Crystal & Symmetry & System & Functional & Remark & Result \\
\hline
Al–O bond cleavage by F⁻ in the aluminum silicate cluster model Al(OH)$_2$(H$_2$O)-OSi(OH)$_3$ in aqueous solution & - & extra explicit waters: 3, etchant: 1 M, path: new group binds to the metal first & ωB97M-V/C-PCM//B3LYP-D4 & this method missed its lab check; includes the metal's uptake of water; the metal may hold too few waters; forms with a further bridge, which can be much lower, were left out & reactant-complex free energy at 25 °C, referenced to the free reactants -25.7 kJ/mol; G(TS1) − G(separated reactants) for Al–F formation at 25 °C 8.7 kJ/mol; Gibbs free energy of the first intermediate (bond intact, new non-water ligand on the metal) relative to the separated reactants at 25 °C -72.3 kJ/mol; ΔG(TS2, 2 H transfers) vs. separated reactants at 25 °C -4.7 kJ/mol; Gibbs free energy of the second intermediate (bond intact, new non-water ligand on the metal) relative to the separated reactants at 25 °C -29.5 kJ/mol; G(product complex) − G(separated reactants) at 25 °C -49.1 kJ/mol \\
wurtzite gallium nitride & P6$_3$mc & gallium vacancy (VGa), charge 0, spin 3/2, about C3v symmetry, nucleus: Ga with 4 N at 1.95 to 1.96 Å, 3.56 Å from the atom with the most spin, mean of 3 alike & r2SCAN on HSE06 geometries & the isotropic part lacks core polarization; in a test radical the isotropic part was over 25% off the all-electron value & ⁶⁹Ga isotropic hyperfine coupling -3.25 MHz; anisotropic part (A∥ − a$_{iso}$)/2 of the ⁶⁹Ga hyperfine interaction 0.19 MHz \\
Rh2/(OH + H)/Si(100)-(2×1) (one pair on each dimer, all OH on the same side of the row) & - & lowest-energy isomer located, incl. any surface reaction & HSE06+D3(BJ)//r2SCAN+rVV10 & the same calculation in r2SCAN+rVV10 missed its lab check; an atom lies within the surface; it reacts with the surface, and a lower structure may well be missing & average energy per atom needed to remove all atoms of the cluster from the surface to vacuum as free atoms 4.73 eV \\
zinc oxide & P6$_3$mc & Ca substituting for Zn at the I1 intrinsic stacking fault on (0001), defect charge of 0 & HSE06 on r2SCAN geometries & not checked against measurements & segregation energy at the site closest to the fault plane (negative = bound) -0.021 eV \\
molybdenum disilicide & I4/mmm & gold hopping between interstitial positions & optB86b-vdW on r2SCAN geometries & not checked against measurements & migration barrier within the (001) plane 1.38 eV; upper bound on the barrier to 3D long-range migration, E$_m$ 3.34 eV \\
aqueous [Ag(OH)(H2O)] & - & linear, singlet & B3LYP-D4/C-PCM with no outer waters & - & max. harmonic vib. freq. 3814 cm^-1 \\
a 2-atom Mo cluster on bare ZrN(100) & - & lowest form found, unreacted with the surface & RPBE & the same calculation in r2SCAN+rVV10 missed its lab check & average adatom–adatom binding energy per atom of the cluster, isolated-adatom reference (positive = attractive) 0.86 eV; energy cost of splitting off one atom as an isolated adatom 1.71 eV; E$_f$/atom, referenced to the bulk metal 2.38 eV; average energy per atom needed to remove all atoms of the cluster from the surface to vacuum as free atoms 3.27 eV \\
self-trapped holes (a peroxide at charge +2) in amorphous In-Ga-Zn oxide (In:Ga:Zn = 3:1:2) & - & on atoms within a few Å of an O site at the top of the valence band, originally bonded to Ga at 1.86 Å, Zn at 1.98 Å, Zn at 2.16 Å, In at 2.21 Å, Fermi level at the conduction band minimum, against the perfect film & HSE06 hybrid DFT & a learned potential made the glass; not checked against measurements, and a related check on crystals missed; one site in one model & formation energy at charge +2 2.46 eV \\
V_O defect in a stack of a-HfO$_2$ sandwiched between W(110) electrodes & - & distance to the outermost electrode plane 4.1 Å, interface 1, in am-HfO$_2$, coordination 4 Hf, sheet density 8.8×10¹³ cm⁻² & r2SCAN meta-GGA & one site in one model & number of electrons the electrode gains from the defect, from Bader analysis 0.69; minimum Hf-Hf distance across the vacant site 3.58 Å \\
gas-phase reaction W(CO)5(NMe3) → W(CO)4(NMe3) + CO & - & - & PBE0-D3(BJ) & this method missed its lab check & BDE_298 179.1 kJ/mol; entropy of reaction, ΔS$_{rxn}$ (T = 298 K, P = 1 bar) 181 J/(mol K) \\
Gd-doped wurtzite GaN with Gd on 8.33% of cation sites & - & (0001) monodomain film, in-plane biaxial strain -3%, a single quasi-random Ga$_{44}$Gd$_4$N$_{48}$ configuration & r2SCAN meta-GGA & not checked against measurements & elastic modulus C11 354 GPa; elastic modulus C12 167 GPa; elastic modulus C13 120 GPa; elastic modulus C33 387 GPa; elastic modulus C44 75 GPa \\
two-atom system of uncharged H and He in free space & - & μ < 0 if He is δ−, lowest-energy electronic solution found & scalar-relativistic r2SCAN & - & dipole moment at a separation of 0.6 Å 3.31 D; dipole moment at a separation of 0.7 Å 2.51 D; dipole moment at a separation of 0.8 Å 1.96 D; dipole moment at a separation of 0.9 Å 1.56 D; dipole moment at a separation of 1 Å 1.25 D; dipole moment at a separation of 1.1 Å 1.01 D \\
SiHSiH on Ru(10$\bar{1}$1) & - & - & optB88-vdW//rev-vdW-DF2 & the same calculation in rev-vdW-DF2 missed its lab check; an adsorbate has partly split & formation energy w.r.t. SiH$_4$(g) + H$_2$(g) -4.40 eV \\
the aqueous cleavage of the Zn-O bond of Zn(OH)(H2O)2-OZn(OH)(H2O)2 (a cluster model of an oxide of In, Ga, Zn or Sn, such as IGZO or ITO) by NH2OH (by its O) & - & 3 further explicit waters, etchant at 1 mol/L, a path on which the metal first binds the new group & PBE0-D3(BJ)/SMD//B3LYP-D4 & this method missed its lab check; the change with temperature is unreliable; the metal has fewer neighbors than in many solids, so may react far more easily than its film; the metal may hold too few waters; ωB97M-V's barriers on metals are below measured ones; forms with a further bridge, which can be much lower, were left out & log10 of the pseudo-first-order Eyring rate constant per bond in s⁻¹ at 80 °C and 1 mol/L etchant 6.1 \\
one Co atom on free-standing pristine monolayer 1T-PtS2 & - & - & RPBE on r2SCAN+rVV10 geometries & not checked against measurements & barrier to cross the sheet from its most stable binding site 2.51 eV \\
amorphous 1:3:2 indium-gallium-zinc oxide & - & In atom (neighbours O at 2.04, 2.13, 2.15 and 2.52 Å; nearest metal Ga at 2.92 Å; 2.04 Å from the defect) with the most spin in its sphere at an O vacancy (charge +1; the missing O was bonded to 2 In, 1 Ga and 1 Zn; nearest metals In at 2.0 Å, In at 2.0 Å, Ga at 2.2 Å, Zn at 2.5 Å and Zn at 3.6 Å) & LAK on r2SCAN geometries & a learned potential made the glass; this form is never the stable one in HSE06 & s-orbital spin population in the atom's PAW sphere 0.131 electrons; atomic p spin population (PAW sphere) 0.080 electrons; d spin density integrated over the atom's PAW sphere 0.002 electrons \\
H⁻ production by DEA to gas-phase C$_3$H$_6$ with CH$_3$CHCH as the neutral fragment & - & parent molecule: propene & PBE0-D3(BJ)//ωB97X-D3(BJ) & not checked against measurements & thermochemical onset at 0 K 4.00 eV \\
O⁻ production by DEA to gas-phase CH$_2$FO with CH$_2$F as the neutral fragment & - & parent molecule: fluoromethoxy radical & PBE0-D3(BJ)//ωB97X-D3(BJ) & not checked against measurements & thermochemical onset at 0 K 3.05 eV \\
NEt3 adsorbed on α-cristobalite SiO2(101) with 4.9 single silanols per nm² & - & molecular adsorption, coverage 0.61 nm⁻² & r2SCAN+rVV10 & - & surface distortion energy 0.40 eV; energy cost of distorting the adsorbate from its free geometry to its adsorbed geometry 0.04 eV; interaction energy of the deformed adsorbate and surface -1.47 eV; adsorption energy contribution from nonlocal vdW correlation -0.35 eV \\
amorphous 2:1:3 indium-gallium-zinc oxide & - & Zn atom (neighbours O at 1.90, 1.96, 1.99 and 2.02 Å; nearest metal Zn at 2.83 Å), pristine, quenched model 2 & r2SCAN meta-GGA & not checked against measurements; a learned potential made the glass & initial-state Zn 1s core-level shift (CLS) from the mean Zn binding energy in the defect-free film 0.12 eV \\
AlEt3 adsorbed on amorphous Al2O3 with 7.2 F per nm² & - & molecular adsorption, coverage 0.90 nm⁻² & HSE06-D3//r2SCAN+rVV10 & not checked against measurements; partly dissociated, with a bond stretched by over 18%; one small patch, and a learned potential made the glass; counts from the monomer, though the vapour can be largely dimers; the surface is metastable, as it has a lower form; a bond of the surface opens & adsorption energy, negative when adsorption is favourable -1.75 eV \\
2H-molybdenum disulphide & P6$_3$/mmc & interstitial nickel ($\mathrm{Ni_{i}}$) & DD-RSH-CAM & a lower state may be missing; a charge may not be stable; this method missed its lab check on levels & zero-phonon line energy E$_{ZPL}$ for capture of a hole by the defect with charge +1 0.98 eV; relaxation energy E$_{rel}$ (hole capture, initial charge +1) 0.88 eV \\
4H-silicon carbide & - & interstitial nickel ($\mathrm{Ni_{i}}$), 4H polytype, charge +2, spin 1, about C3v symmetry, nucleus: Si with 4 C at 1.79 to 1.98 Å and 1 Ni at 2.15 Å, 2.15 Å from the atom with the most spin, mean of 3 alike & HSE06 hybrid DFT & the isotropic part lacks core polarization & ²⁹Si A-tensor principal component of least magnitude 0.64 MHz; middle principal silicon-29 HFC value by magnitude 1.18 MHz; ²⁹Si HF tensor principal value A$_{ii}$ (largest in magnitude) 3.26 MHz \\
amorphous InGaZnO4 of low density (5.24 g/cm³) & - & Zn atom (bonded to 4 O; 3.68 Å from the defect) at an O vacancy (charge 0; the missing O was bonded to 1 In, 2 Ga and 1 Zn; nearest metals Zn at 1.7 Å, Ga at 1.8 Å, Ga at 1.9 Å, In at 2.5 Å and Zn at 3.7 Å) & HSE06 on r2SCAN geometries & such values missed their lab check; a learned potential made the glass & C_Q (e²qQ/h) of ⁶⁷Zn -26.3 MHz \\
a parallel bilayer of SnSe2 on ZrSe2 in AbC AbC stacking & - & sites lettered from the bottom, anions in capitals, strained to a common lattice & DFT-LDA & not checked against measurements & van der Waals gap (distance between facing atomic planes) 2.804 Å; potential step ΔV (upper minus lower vacuum) -42.2 mV; wavenumber of the rigid-layer shear mode 18.0 cm^-1; interlayer breathing mode frequency in the rigid-layer approximation 34.4 cm^-1 \\
dimerized (100) surface of Si$_{0.5}$Ge$_{0.5}$ with (2×1) periodicity and one hydrogen atom adsorbed on each dimer atom & - & C atom (in C9H24HfN3; bonded to 2 H, N and C; one of 3 alike) of the adsorbed product of the step Si-H* + Hf(NEtMe)4 → Si-Hf(NEtMe)3* + HNEtMe, coverage 0.82 × 10¹⁴ cm⁻² & r2SCAN ΔSCF on r2SCAN+rVV10 geometries & its lab check passed, but had no case like this; one random arrangement of the alloy; the product may have lower forms & carbon 1s ionisation energy referred to the adsorbate-free surface's vacuum level after calibration against a single measured line 290.84 eV \\
gaseous CF2 & - & name: difluorocarbene & PBE0-D3(BJ)//ωB97X-D3(BJ) & this method's mean absolute error is over its lab check's limit & adiabatic electron affinity 0.32 eV \\
a-Al$_2$O$_3$/β-Ga$_2$O$_3$($\bar{2}$01) & - & mean line of the regular O atoms inside the amorphous Al2O3 in a stack & HSE06 ΔSCF & one small model of the interface; the glass has partly ordered; includes this model's interface dipole & core-level O 1s binding energy (from the valence band maximum of β-Ga2O3, calibrated to one measured line) 527.76 eV \\
amorphous Ga-Zn oxide (Ga:Zn = 5:1) & - & Zn atom (bonded to 4 O; 3.34 Å from the defect) at an O vacancy holding one H (charge +1; as H on metal; the missing O was bonded to 3 Ga; nearest metals Ga at 2.0 Å, Ga at 2.4 Å, Ga at 2.5 Å, Ga at 3.1 Å and Zn at 3.5 Å) & HSE06 on r2SCAN geometries & such values missed their lab check; a learned potential made the glass & C_Q (e²qQ/h) of ⁶⁷Zn 39.0 MHz \\
amorphous In-Ga-Zn oxide (In:Ga:Zn = 4:2:3) & - & Zn atom (bonded to 5 O; to 4 O without the defect; 2.46 Å from the defect) at interstitial H (charge -1; as a hydroxyl; nearest metals Ga at 2.3 Å, Zn at 2.5 Å, Zn at 2.5 Å, Zn at 2.5 Å and Ga at 2.6 Å) & HSE06 on r2SCAN geometries & such values missed their lab check; a learned potential made the glass; it may ionize in a larger cell; metals trap two of the electrons, and in HSE06 such forms are almost never as stable as charge +1 & C_Q (e²qQ/h) of ⁶⁷Zn -14.9 MHz \\
bare Cu(111) following nitrogen adsorption, 1.5 × 10¹⁴ cm⁻² N added & - & lateral cell area of 0.66 nm² & rev-vdW-DF2//r2SCAN+rVV10 & r2SCAN+rVV10 missed its lab check on level shifts & electron work function 5.34 eV; change in surface work function compared with the surface before modification 0.28 eV \\
ScF$_3$(100) at its fivefold site & - & reaction Sc(CH3)* + F* + Al(CH3)3(g) → Sc(CH3)2* + AlF(CH3)2(g) at a top Sc atom (originally bonded to 5 F), lateral cell area of 1.62 nm² & r2SCAN+rVV10 & not checked against measurements; a state may be metastable & ligand-uptake reaction energy 1.26 eV \\